{"compound": "CoMnF4", "space_group": "P2", "method": "r2SCAN+U", "maximum atomic magnetic moment μ_max [μ_B]": 4.26, "magnetisation μ0M [T]": 0.64, "ferromagnetic stabilization energy relative to the lowest competing magnetic order [meV per magnetic atom]": -23}
{"compound": "YbCuP", "space_group": "I4_1md", "method": "r²SCAN", "net magnetic moment μ [Bohr magnetons per atom]": 0.08}